Relaxed structures from a DFT study of W substituting for Ru at the coincidence interface of RuAl(110) with Ta-terminated WC-type TaN(0001)

They can include metastable forms and reference structures, such as a clean host or a free molecule. Learned potentials proposed many of the starting structures, and made any amorphous part.

A periodic cell (Al72N60Ru71Ta80W), relaxed in r2SCAN with the first 64 atoms held:
284
Lattice="5.9655 8.4365 0 -11.931 8.4365 0 0.6049 -0.4314 24.0188" pbc="T T T"
Ru -0.198 3.877 0.05
Ru 2.674 3.873 0.046
Ru -9.371 7.977 0.029
Ru 2.785 8.096 0.05
Ru 5.657 8.091 0.046
Ru -6.388 12.195 0.029
Ru -3.021 3.96 0.136
Ru -6.536 7.944 0.085
Ru -0.039 8.178 0.136
Ru -3.553 12.163 0.085
Al -7.869 5.762 0.229
Al -4.887 9.981 0.229
Al 1.196 1.733 0.281
Al -4.742 5.963 0.293
Al 4.179 5.951 0.281
Al -1.648 6.105 0.28
Al -1.759 10.181 0.293
Al 1.334 10.323 0.28
Al -1.744 1.773 0.514
Al 1.239 5.992 0.514
Al -7.832 10.123 0.498
Al -4.849 14.341 0.498
N -7.121 5.087 20.329
N -4.138 9.305 20.329
N 0.288 2.91 20.411
N 2.993 4.179 20.408
N -2.124 4.574 20.388
N 0.577 5.854 20.417
N -4.454 6.329 20.361
N -9.497 6.762 20.38
N 3.271 7.128 20.411
N -1.829 7.568 20.38
N -6.803 8.029 20.374
N 5.976 8.397 20.408
N 0.858 8.792 20.388
N -9.223 9.69 20.395
N 3.56 10.072 20.417
N -1.472 10.547 20.361
N -6.514 10.981 20.38
N 1.154 11.786 20.38
N -3.82 12.247 20.374
N -6.24 13.908 20.395
Ta -5.48 4.962 21.841
Ta -7.744 6.663 21.811
Ta -5.074 7.925 21.828
Ta -2.498 9.18 21.841
Ta -4.761 10.881 21.811
Ta -2.091 12.143 21.828
Ta -0.699 1.495 21.908
Ta 2.005 2.802 21.868
Ta -3.192 3.158 21.86
Ta -0.463 4.375 21.855
Ta 2.284 5.713 21.908
Ta -2.798 6.119 21.855
Ta 4.987 7.02 21.868
Ta -0.21 7.376 21.86
Ta -10.173 8.265 21.854
Ta 2.52 8.593 21.855
Ta -7.499 9.578 21.879
Ta 0.185 10.337 21.855
Ta -7.19 12.484 21.854
Ta -4.517 13.796 21.879
Ru -2.602 7.623 24.012
Ru 0.381 11.841 24.012
Al -4.74 3.883 2.285
Al -1.75 3.866 2.35
Al 1.22 3.88 2.346
Ru -6.284 5.931 2.282
Ru -3.247 5.981 2.317
Al -10.756 8.021 2.34
Al -4.782 8.023 2.267
Al -1.75 8.101 2.289
Ru -6.26 10.118 2.333
Ru -3.295 10.146 2.28
Ru -0.258 10.195 2.32
Al -7.778 12.238 2.327
Al -4.808 12.247 2.332
Al -1.793 12.242 2.265
Ru -3.277 14.343 2.335
Ru -0.247 1.742 2.406
Ru -0.293 5.99 2.38
Ru 2.739 5.96 2.412
Al -7.815 8.035 2.363
Al 1.261 8.078 2.393
Al 4.195 8.096 2.364
Ru -9.306 10.164 2.393
Ru 2.69 10.201 2.384
Ru -6.321 14.381 2.388
Ru -3.278 3.852 4.445
Ru -0.346 3.857 4.399
Al -4.769 5.947 4.434
Ru -6.258 8.038 4.413
Ru -3.273 8.054 4.402
Al -4.758 10.144 4.445
Al -1.782 10.159 4.433
Ru -6.23 12.265 4.374
Ru -3.261 12.258 4.406
Ru -0.288 12.271 4.409
Al -1.79 1.726 4.512
Al 1.191 1.738 4.537
Ru 2.695 3.844 4.464
Al -7.748 5.936 4.452
Al -1.79 5.974 4.503
Al 1.199 5.957 4.508
Al 4.18 5.957 4.537
Ru -9.252 8.067 4.453
Ru -0.283 8.07 4.455
Ru 2.687 8.052 4.499
Ru 5.675 8.063 4.463
Al -7.746 10.16 4.465
Al 1.201 10.175 4.507
Al -4.759 14.384 4.464
Al 1.008 3.846 6.361
Al -7.557 12.281 6.4
Al -4.764 3.824 6.55
Al -4.759 8.034 6.521
Al -7.753 8.055 6.505
Al -1.792 8.05 6.542
Ru -3.285 10.15 6.549
Al -4.761 12.267 6.489
Al -1.789 12.261 6.53
Ru -0.304 1.733 6.617
Al -1.791 3.85 6.597
Ru -6.263 5.925 6.554
Ru -3.281 5.933 6.59
Ru -0.287 5.975 6.629
Al -10.712 8.079 6.557
Al 1.198 8.068 6.615
Al 4.175 8.059 6.576
Ru -6.252 10.134 6.56
Ru -0.303 10.159 6.59
Ru 2.698 10.174 6.625
Ru -6.234 14.409 6.584
Ru -3.274 14.378 6.562
Ru -9.216 10.344 6.727
Ru 2.687 5.801 6.776
W 2.618 3.879 8.386
Al -4.822 5.904 8.65
Ru -9.187 8.05 8.638
Ru -6.294 8.011 8.627
Al -1.874 10.158 8.644
Ru -6.268 12.267 8.635
Ru -3.353 12.262 8.63
Al 1.192 1.631 8.71
Ru -3.27 3.834 8.742
Ru -0.112 3.872 8.725
Al -7.764 5.897 8.672
Al -1.783 5.922 8.747
Al 4.326 6.031 8.732
Ru -3.277 8.005 8.669
Ru -0.344 8.102 8.75
Ru 2.721 8.094 8.728
Ru 5.68 8.087 8.681
Al -7.648 10.11 8.742
Al -4.778 10.119 8.671
Al 1.199 10.149 8.747
Ru -0.295 12.224 8.673
Al -4.743 14.407 8.686
Al -1.752 1.781 8.763
Al 1.132 6.122 8.83
Al -4.83 8.006 10.519
Al -10.688 8.075 10.549
Al -1.866 12.239 10.514
Al -7.748 12.311 10.531
Al -1.738 3.859 10.732
Al -7.732 8.049 10.746
Al -4.769 12.276 10.741
Al -4.879 3.654 10.785
Al 1.338 4.008 10.831
Al -1.913 7.877 10.794
Al 1.207 8.111 10.753
Al 4.312 8.214 10.778
Ru -0.039 1.853 10.931
Ru -3.539 5.834 10.931
Ru 2.924 6.069 10.915
Ru -0.583 10.073 10.933
Ru -6.379 5.858 10.99
Ru -0.238 5.955 11.045
Ru -3.406 10.084 10.995
Ru -9.144 10.203 10.978
Ru -6.263 10.194 10.986
Ru 2.768 10.171 11.043
Ru -6.168 14.406 10.994
Ru -3.284 14.411 10.98
Ta -0.803 1.464 13.223
Ta 1.924 2.687 13.22
Ta -3.087 3.265 13.211
Ta -0.412 4.421 13.215
Ta -5.353 4.971 13.222
Ta 2.182 5.688 13.221
Ta -2.684 6.227 13.213
Ta -7.786 6.584 13.183
Ta 4.904 6.908 13.215
Ta -0.108 7.482 13.215
Ta -5.109 7.896 13.153
Ta -10.25 8.251 13.161
Ta 2.57 8.645 13.211
Ta -2.373 9.191 13.227
Ta -7.544 9.559 13.18
Ta 0.3 10.443 13.208
Ta -4.803 10.804 13.185
Ta -2.124 12.114 13.152
Ta -7.265 12.466 13.151
Ta -4.56 13.777 13.18
N -7.107 5.08 14.649
N -6.834 8.013 14.64
N -6.551 10.938 14.64
N -3.851 12.232 14.64
N -3.567 15.155 14.641
N 0.26 2.881 14.685
N -4.733 3.39 14.71
N 2.961 4.167 14.657
N -2.068 4.629 14.696
N 0.555 5.869 14.689
N -4.415 6.34 14.658
N 3.242 7.1 14.684
N -1.752 7.609 14.714
N 5.944 8.386 14.659
N 0.916 8.847 14.696
N -4.125 9.299 14.651
N -9.256 9.665 14.654
N 3.538 10.088 14.689
N -1.43 10.559 14.658
N -6.275 13.883 14.651
Ta -0.707 1.5 16.104
Ta 1.98 2.774 16.093
Ta -3.071 3.216 16.104
Ta -0.4 4.461 16.105
Ta -5.443 4.926 16.087
Ta 2.276 5.719 16.103
Ta -2.761 6.183 16.096
Ta -7.836 6.608 16.066
Ta 4.962 6.992 16.091
Ta -0.088 7.434 16.105
Ta -5.144 7.881 16.057
Ta -10.243 8.263 16.067
Ta 2.583 8.679 16.104
Ta -2.46 9.145 16.089
Ta -7.548 9.544 16.072
Ta 0.222 10.401 16.095
Ta -4.854 10.827 16.066
Ta -2.161 12.099 16.057
Ta -7.261 12.482 16.065
Ta -4.565 13.762 16.072
N 0.294 2.91 17.544
N 2.985 4.184 17.535
N -2.084 4.613 17.54
N -7.141 5.061 17.505
N 0.597 5.867 17.546
N -4.457 6.329 17.516
N 3.277 7.128 17.544
N -1.779 7.579 17.533
N -6.838 8.017 17.507
N 5.968 8.402 17.536
N 0.899 8.831 17.54
N -4.159 9.28 17.505
N -9.237 9.675 17.524
N 3.579 10.085 17.546
N -1.474 10.548 17.516
N -6.552 10.955 17.512
N 1.204 11.797 17.533
N -3.856 12.235 17.507
N -6.254 13.894 17.523
N -3.569 15.173 17.513
Ta -7.831 6.616 18.94
Ta -5.145 7.881 18.943
Ta -4.848 10.834 18.941
Ta -2.162 12.099 18.943
Ta -0.701 1.505 18.998
Ta 1.992 2.781 18.978
Ta -3.088 3.194 18.979
Ta -0.405 4.459 18.984
Ta -5.451 4.919 18.954
Ta 2.281 5.724 18.998
Ta -2.78 6.162 18.968
Ta 4.975 6.999 18.977
Ta -0.106 7.413 18.979
Ta -10.229 8.283 18.966
Ta 2.577 8.678 18.984
Ta -2.468 9.137 18.955
Ta -7.534 9.562 18.969
Ta 0.203 10.381 18.967
Ta -7.246 12.501 18.965
Ta -4.552 13.78 18.969

A periodic cell (Al72N60Ru71Ta80W), relaxed in r2SCAN with the first 64 atoms held:
284
Lattice="5.9655 8.4365 0 -11.931 8.4365 0 0.6049 -0.4314 24.0188" pbc="T T T"
Ru -0.198 3.877 0.05
Ru 2.674 3.873 0.046
Ru -9.371 7.977 0.029
Ru 2.785 8.096 0.05
Ru 5.657 8.091 0.046
Ru -6.388 12.195 0.029
Ru -3.021 3.96 0.136
Ru -6.536 7.944 0.085
Ru -0.039 8.178 0.136
Ru -3.553 12.163 0.085
Al -7.869 5.762 0.229
Al -4.887 9.981 0.229
Al 1.196 1.733 0.281
Al -4.742 5.963 0.293
Al 4.179 5.951 0.281
Al -1.648 6.105 0.28
Al -1.759 10.181 0.293
Al 1.334 10.323 0.28
Al -1.744 1.773 0.514
Al 1.239 5.992 0.514
Al -7.832 10.123 0.498
Al -4.849 14.341 0.498
N -7.121 5.087 20.329
N -4.138 9.305 20.329
N 0.288 2.91 20.411
N 2.993 4.179 20.408
N -2.124 4.574 20.388
N 0.577 5.854 20.417
N -4.454 6.329 20.361
N -9.497 6.762 20.38
N 3.271 7.128 20.411
N -1.829 7.568 20.38
N -6.803 8.029 20.374
N 5.976 8.397 20.408
N 0.858 8.792 20.388
N -9.223 9.69 20.395
N 3.56 10.072 20.417
N -1.472 10.547 20.361
N -6.514 10.981 20.38
N 1.154 11.786 20.38
N -3.82 12.247 20.374
N -6.24 13.908 20.395
Ta -5.48 4.962 21.841
Ta -7.744 6.663 21.811
Ta -5.074 7.925 21.828
Ta -2.498 9.18 21.841
Ta -4.761 10.881 21.811
Ta -2.091 12.143 21.828
Ta -0.699 1.495 21.908
Ta 2.005 2.802 21.868
Ta -3.192 3.158 21.86
Ta -0.463 4.375 21.855
Ta 2.284 5.713 21.908
Ta -2.798 6.119 21.855
Ta 4.987 7.02 21.868
Ta -0.21 7.376 21.86
Ta -10.173 8.265 21.854
Ta 2.52 8.593 21.855
Ta -7.499 9.578 21.879
Ta 0.185 10.337 21.855
Ta -7.19 12.484 21.854
Ta -4.517 13.796 21.879
Ru -2.602 7.623 24.012
Ru 0.381 11.841 24.012
Al -4.742 3.88 2.291
Ru -6.286 5.93 2.278
Ru -3.244 5.971 2.318
Al -10.759 8.017 2.331
Al -4.778 8.021 2.267
Al -1.757 8.098 2.291
Ru -6.266 10.116 2.335
Ru -3.301 10.149 2.281
Ru -0.262 10.19 2.32
Al -7.776 12.236 2.333
Al -1.796 12.24 2.268
Ru -3.283 14.334 2.333
Ru -0.247 1.738 2.411
Al -1.722 3.861 2.392
Al 1.206 3.879 2.359
Ru -0.291 5.988 2.383
Ru 2.735 5.957 2.409
Al -7.822 8.029 2.358
Al 1.258 8.08 2.394
Al 4.19 8.097 2.358
Ru -9.312 10.163 2.389
Ru 2.692 10.206 2.386
Al -4.836 12.247 2.359
Ru -6.326 14.382 2.386
Al -7.755 5.929 4.443
Al -4.784 5.939 4.417
Ru -9.269 8.043 4.433
Ru -6.261 8.038 4.404
Ru -3.277 8.048 4.41
Al -4.768 10.147 4.446
Al -1.792 10.155 4.432
Ru -6.281 12.258 4.432
Ru -3.273 12.253 4.409
Ru -0.296 12.262 4.413
Al -1.781 1.746 4.517
Al 1.188 1.744 4.538
Ru -3.274 3.849 4.454
Ru 2.688 3.844 4.459
Ru -0.294 3.859 4.487
Al -1.784 5.96 4.5
Al 1.198 5.963 4.51
Al 4.183 5.958 4.523
Ru -0.292 8.069 4.46
Ru 2.692 8.077 4.483
Ru 5.673 8.066 4.46
Al -7.762 10.149 4.459
Al 1.196 10.175 4.506
Al -4.774 14.366 4.457
Ru -6.279 5.92 6.548
Al -7.761 8.044 6.481
Al -4.789 8.039 6.511
Al -1.796 12.25 6.528
Al -7.744 12.286 6.547
Al -4.77 12.26 6.486
Ru -0.299 1.765 6.628
Al -4.78 3.812 6.55
Al -1.794 3.852 6.618
Al 1.192 3.861 6.581
Ru -3.314 5.931 6.56
Ru -0.295 5.956 6.627
Ru 2.7 5.969 6.592
Al -1.788 8.029 6.561
Al -10.732 8.072 6.553
Al 1.184 8.059 6.617
Al 4.186 8.077 6.568
Ru -3.288 10.14 6.554
Ru -0.314 10.133 6.597
Ru -9.229 10.177 6.584
Ru -6.267 10.153 6.556
Ru 2.686 10.172 6.631
Ru -6.237 14.394 6.577
Ru -3.283 14.369 6.559
Al -4.856 5.908 8.637
Ru -6.336 8.036 8.611
Ru -3.32 8.017 8.644
Ru -9.196 8.055 8.626
Ru -6.211 12.274 8.623
Ru -3.344 12.252 8.627
Al 1.25 1.761 8.665
Ru -3.327 3.806 8.745
Ru 2.704 3.861 8.666
Al -7.777 5.894 8.67
Al -1.909 5.905 8.68
Al 1.309 5.985 8.694
Al 4.245 5.97 8.652
Ru 2.721 8.104 8.722
Ru 5.672 8.096 8.673
Al -4.799 10.125 8.666
Al -1.854 10.115 8.653
Al -7.73 10.193 8.684
Ru -0.31 12.212 8.668
Al -4.75 14.416 8.684
Al -1.746 1.791 8.765
Ru -0.27 3.939 8.799
Ru -0.335 7.947 8.847
Al 1.151 10.109 8.751
Al -4.883 8.008 10.5
Al -10.691 8.105 10.53
Al -1.866 12.207 10.514
Al -7.695 12.315 10.528
Al -7.752 8.053 10.738
Al -4.777 12.282 10.74
Al -4.918 3.639 10.793
Al -1.823 3.837 10.778
Al 1.391 3.979 10.784
Al -2.077 7.926 10.792
Al 1.296 8.117 10.78
Al 4.316 8.225 10.774
Ru -0.038 1.86 10.918
Ru -3.594 5.834 10.933
Ru 2.958 6.071 10.913
Ru -0.576 10.026 10.94
Ru -6.412 5.851 10.985
W -0.295 6.002 10.989
Ru -3.422 10.088 10.988
Ru -9.141 10.196 10.989
Ru -6.272 10.193 10.978
Ru 2.752 10.175 11.035
Ru -6.16 14.423 10.986
Ru -3.294 14.41 10.982
Ta -5.098 7.897 13.14
Ta -7.261 12.471 13.149
Ta -0.798 1.464 13.214
Ta 1.932 2.683 13.217
Ta -3.103 3.26 13.223
Ta -0.384 4.412 13.196
Ta -5.359 4.973 13.224
Ta 2.165 5.692 13.202
Ta -2.669 6.219 13.191
Ta -7.784 6.587 13.181
Ta 4.914 6.913 13.209
Ta -0.081 7.488 13.209
Ta -10.243 8.253 13.153
Ta 2.584 8.654 13.224
Ta -2.376 9.212 13.233
Ta -7.535 9.56 13.177
Ta 0.313 10.453 13.215
Ta -4.805 10.809 13.186
Ta -2.127 12.114 13.151
Ta -4.557 13.782 13.178
N 2.966 4.17 14.648
N -7.107 5.083 14.648
N -4.405 6.341 14.643
N -6.828 8.014 14.636
N -4.12 9.301 14.648
N -6.547 10.939 14.639
N -3.85 12.234 14.641
N -6.271 13.887 14.648
N -3.564 15.157 14.64
N 0.266 2.872 14.684
N -4.734 3.393 14.717
N -2.067 4.633 14.682
N 0.563 5.869 14.687
N 3.248 7.101 14.68
N -1.753 7.606 14.701
N 5.95 8.387 14.656
N 0.923 8.861 14.696
N -9.251 9.664 14.652
N 3.544 10.089 14.689
N -1.428 10.563 14.66
Ta -0.703 1.501 16.102
Ta 1.983 2.775 16.089
Ta -3.067 3.219 16.105
Ta -0.397 4.462 16.098
Ta -5.44 4.929 16.087
Ta 2.279 5.72 16.098
Ta -2.757 6.184 16.089
Ta -7.833 6.61 16.064
Ta 4.965 6.993 16.088
Ta -0.087 7.436 16.101
Ta -5.14 7.882 16.052
Ta -10.24 8.264 16.065
Ta 2.586 8.68 16.106
Ta -2.457 9.144 16.087
Ta -7.544 9.546 16.069
Ta 0.224 10.404 16.099
Ta -4.851 10.829 16.066
Ta -2.159 12.102 16.057
Ta -7.259 12.484 16.062
Ta -4.563 13.764 16.07
N 0.296 2.911 17.541
N -4.76 3.363 17.533
N 2.987 4.186 17.532
N -2.081 4.615 17.536
N -7.139 5.063 17.504
N 0.597 5.868 17.542
N -4.454 6.331 17.512
N -9.533 6.738 17.512
N 3.278 7.128 17.542
N -1.777 7.579 17.529
N -6.835 8.018 17.505
N 5.97 8.403 17.534
N 0.9 8.831 17.539
N -4.157 9.28 17.503
N -9.235 9.677 17.522
N 3.581 10.086 17.546
N -1.473 10.549 17.517
N -6.551 10.957 17.511
N -3.854 12.237 17.506
N -6.253 13.895 17.522
Ta -7.83 6.617 18.94
Ta -5.143 7.881 18.942
Ta -4.848 10.834 18.94
Ta -2.161 12.1 18.943
Ta -0.7 1.506 18.997
Ta 1.993 2.782 18.976
Ta -3.087 3.195 18.978
Ta -0.404 4.46 18.982
Ta -5.45 4.92 18.954
Ta 2.282 5.724 18.996
Ta -2.779 6.163 18.965
Ta 4.975 7 18.976
Ta -0.105 7.413 18.977
Ta -10.227 8.283 18.965
Ta 2.578 8.678 18.984
Ta -2.468 9.138 18.954
Ta -7.533 9.562 18.968
Ta 0.204 10.381 18.968
Ta -7.245 12.502 18.964
Ta -4.551 13.78 18.968

A slab (Al72N60Ru71Ta80W), relaxed in r2SCAN with the first 64 atoms held:
284
Lattice="5.9655 8.4365 0 -11.931 8.4365 0 0 0 34.61" pbc="T T F"
N -7.121 5.087 13.635
N -4.138 9.305 13.635
N 0.288 2.91 13.717
N -2.124 4.574 13.695
N 0.577 5.854 13.723
N -4.454 6.329 13.667
N -9.497 6.762 13.686
N 3.271 7.128 13.717
N -1.829 7.568 13.686
N -6.803 8.029 13.68
N 0.858 8.792 13.695
N -9.223 9.69 13.701
N 3.56 10.072 13.723
N -1.472 10.547 13.667
N -6.514 10.981 13.686
N 1.154 11.786 13.686
N -3.82 12.247 13.68
N -8.938 12.615 13.714
N -6.24 13.908 13.701
N -5.955 16.833 13.714
Ta -5.48 4.962 15.148
Ta -7.744 6.663 15.117
Ta -5.074 7.925 15.134
Ta -2.498 9.18 15.148
Ta -4.761 10.881 15.117
Ta -2.091 12.143 15.134
Ta -0.699 1.495 15.214
Ta -3.192 3.158 15.166
Ta -0.463 4.375 15.161
Ta 2.284 5.713 15.214
Ta -2.798 6.119 15.161
Ta -0.21 7.376 15.166
Ta -10.173 8.265 15.16
Ta 2.52 8.593 15.161
Ta -7.499 9.578 15.185
Ta 0.185 10.337 15.161
Ta -9.926 11.238 15.174
Ta -7.19 12.484 15.16
Ta -4.517 13.796 15.185
Ta -6.944 15.456 15.174
Ru -2.602 7.623 17.318
Ru 0.381 11.841 17.318
Ru 0.407 3.446 17.375
Ru -8.766 7.546 17.354
Ru -5.931 7.513 17.41
Ru 3.39 7.664 17.375
Ru -2.948 11.731 17.41
Ru -5.783 11.764 17.354
Ru -8.652 11.877 17.371
Ru -5.669 16.095 17.371
Ru -2.416 3.528 17.461
Ru 0.566 7.746 17.461
Al -7.264 5.331 17.554
Al -4.137 5.532 17.618
Al -1.043 5.674 17.604
Al -4.282 9.549 17.554
Al -10.13 9.738 17.606
Al -1.155 9.75 17.618
Al 1.939 9.892 17.604
Al -7.148 13.956 17.606
Al -1.139 1.342 17.839
Al 1.844 5.56 17.839
Al -7.227 9.692 17.823
Al -4.244 13.91 17.823
Ta -0.691 1.522 6.522
Ta -3.074 3.207 6.514
Ta -0.391 4.473 6.52
Ta -5.459 4.899 6.502
Ta 2.292 5.741 6.522
Ta -2.775 6.161 6.508
Ta -7.848 6.593 6.503
Ta -0.091 7.425 6.514
Ta -5.162 7.855 6.5
Ta -10.237 8.278 6.515
Ta 2.591 8.691 6.52
Ta -2.476 9.117 6.502
Ta -7.552 9.546 6.509
Ta 0.208 10.379 6.508
Ta -4.865 10.811 6.503
Ta -9.939 11.228 6.521
Ta -2.179 12.074 6.5
Ta -7.254 12.497 6.515
Ta -4.569 13.764 6.509
Ta -6.956 15.446 6.521
N 0.303 2.928 7.991
N -2.081 4.613 7.983
N 0.602 5.879 7.989
N -4.464 6.308 7.97
N 3.286 7.146 7.991
N -1.781 7.569 7.975
N -6.851 8.002 7.971
N 0.902 8.832 7.983
N -4.166 9.264 7.968
N -9.24 9.685 7.984
N 3.585 10.097 7.989
N -1.481 10.527 7.97
N -6.555 10.953 7.977
N 1.202 11.788 7.976
N -3.868 12.22 7.971
N -8.943 12.634 7.989
N -1.183 13.483 7.968
N -6.258 13.903 7.984
N -3.572 15.171 7.977
N -5.961 16.852 7.989
Ta -0.691 1.524 9.401
Ta -3.075 3.209 9.39
Ta -0.392 4.474 9.397
Ta -5.456 4.905 9.374
Ta 2.292 5.742 9.401
Ta -2.774 6.166 9.381
Ta -7.841 6.599 9.374
Ta -0.092 7.428 9.39
Ta -5.157 7.863 9.372
Ta -10.232 8.282 9.391
Ta 2.591 8.692 9.397
Ta -2.473 9.124 9.374
Ta -7.545 9.551 9.384
Ta 0.209 10.384 9.381
Ta -4.859 10.818 9.374
Ta -9.936 11.23 9.397
Ta -2.174 12.081 9.372
Ta -7.249 12.5 9.391
Ta -4.562 13.769 9.384
Ta -6.953 15.448 9.397
N 0.299 2.922 10.847
N -2.086 4.609 10.835
N -7.142 5.055 10.811
N 0.6 5.873 10.844
N -4.462 6.313 10.817
N 3.282 7.14 10.847
N -1.784 7.57 10.825
N -6.844 8.014 10.819
N 0.896 8.828 10.835
N -4.16 9.273 10.811
N -9.232 9.688 10.838
N 3.583 10.091 10.844
N -1.479 10.532 10.817
N -6.551 10.957 10.828
N 1.199 11.788 10.825
N -3.861 12.232 10.819
N -8.943 12.635 10.845
N -6.249 13.906 10.838
N -3.568 15.175 10.828
N -5.96 16.853 10.845
Ta -7.831 6.614 12.25
Ta -4.848 10.832 12.25
Ta -0.7 1.511 12.303
Ta -3.09 3.194 12.278
Ta -0.406 4.463 12.286
Ta -5.453 4.913 12.256
Ta 2.282 5.729 12.303
Ta -2.781 6.158 12.267
Ta -0.107 7.413 12.278
Ta -5.145 7.876 12.25
Ta -10.227 8.287 12.277
Ta 2.577 8.681 12.286
Ta -2.47 9.131 12.256
Ta -7.533 9.563 12.28
Ta 0.201 10.377 12.267
Ta -9.938 11.224 12.286
Ta -2.163 12.094 12.25
Ta -7.244 12.505 12.277
Ta -4.55 13.781 12.28
Ta -6.955 15.442 12.286
Al -4.134 3.453 19.611
Ru -5.681 5.507 19.606
Ru -2.642 5.548 19.635
Al -4.18 7.597 19.597
Al -1.151 7.672 19.606
Ru -2.698 9.727 19.605
Ru 0.341 9.768 19.636
Al -1.196 11.816 19.602
Ru 0.364 1.304 19.731
Al -1.115 3.433 19.713
Al 1.821 3.444 19.684
Ru 3.345 5.523 19.729
Ru 0.32 5.558 19.703
Al -10.145 7.588 19.673
Al -7.213 7.601 19.695
Al 1.87 7.651 19.712
Al 4.801 7.662 19.681
Ru -8.699 9.729 19.715
Ru -5.663 9.689 19.665
Ru 3.301 9.777 19.702
Al -7.165 11.806 19.676
Al -4.229 11.819 19.696
Ru -5.717 13.947 19.716
Ru -2.679 13.907 19.664
Al -4.165 5.525 21.742
Ru -2.668 7.635 21.729
Al -1.182 9.745 21.742
Ru 0.315 11.853 21.738
Al -1.171 1.313 21.811
Ru -2.67 3.425 21.776
Ru 0.321 3.427 21.8
Al -7.145 5.507 21.777
Al -1.189 5.534 21.792
Al 1.826 5.53 21.822
Ru -8.646 7.614 21.785
Ru -5.658 7.615 21.759
Ru 0.314 7.645 21.768
Ru 3.304 7.645 21.799
Al -7.16 9.727 21.801
Al -4.157 9.725 21.769
Al 1.799 9.752 21.8
Ru -8.636 11.843 21.804
Ru -5.662 11.833 21.787
Ru -2.675 11.836 21.767
Al -4.164 13.945 21.79
Ru -5.653 16.061 21.794
Al -10.122 9.738 21.864
Al -7.158 13.954 21.864
Al -4.148 7.633 23.85
Ru 0.295 1.306 23.915
Al -4.171 3.413 23.87
Al -1.165 3.42 23.912
Al 1.792 3.412 23.902
Ru -5.648 5.523 23.884
Ru -2.68 5.52 23.889
Ru 0.302 5.534 23.894
Al -10.118 7.637 23.899
Al -7.149 7.629 23.882
Al -1.195 7.634 23.856
Al 1.806 7.635 23.89
Al 4.779 7.625 23.904
Ru -5.644 9.731 23.883
Ru -2.667 9.747 23.883
Ru 0.301 9.744 23.89
Ru 3.295 9.75 23.911
Al -7.13 11.85 23.895
Al -4.179 11.845 23.905
Al -1.172 11.854 23.864
Ru -5.635 13.957 23.908
Ru -2.671 13.951 23.9
Ru 3.287 5.485 23.984
Ru -8.626 9.777 23.973
Al -1.193 1.31 26.028
Ru -2.668 3.418 25.979
Ru 0.393 3.417 26.042
Al -7.155 5.515 25.996
Al -4.147 5.502 25.997
Al -1.178 5.522 25.999
Al 1.682 5.627 25.988
Ru -8.625 7.644 26.007
Ru -5.62 7.583 25.969
Ru -2.673 7.633 25.964
Ru 3.283 7.621 26.011
Ru 0.276 7.685 25.976
Al -7.027 9.639 25.978
Al -10.22 9.662 25.99
Al -4.165 9.745 25.992
Al -1.201 9.764 25.997
Al 1.813 9.751 26.003
Ru -5.737 11.849 26.039
Ru -2.675 11.85 25.973
Ru 0.31 11.851 25.976
Al -7.045 14.044 25.99
Al -4.15 13.956 26.02
Ru -5.652 16.071 25.996
W -8.632 11.853 26.351
Ru 3.282 5.222 27.961
Ru -8.62 10.044 27.958
Ru 0.265 1.247 28.133
Al -4.165 3.417 28.066
Al -1.228 3.392 28.08
Ru -5.661 5.528 28.079
Ru -2.668 5.527 28.095
Ru 0.261 5.549 28.125
Al -4.143 7.613 28.069
Al 1.785 7.594 28.059
Al 4.743 7.579 28.077
Al -10.082 7.688 28.076
Al -7.127 7.674 28.054
Al -1.204 7.651 28.072
Ru -5.602 9.718 28.118
Ru -2.68 9.738 28.091
Ru 0.313 9.737 28.082
Ru 3.27 9.712 28.12
Al -1.181 11.847 28.063
Al -4.114 11.876 28.075
Ru -5.603 14.018 28.132
Ru -2.644 13.992 28.114
Al 1.488 3.397 28.436
Al -6.827 11.87 28.44
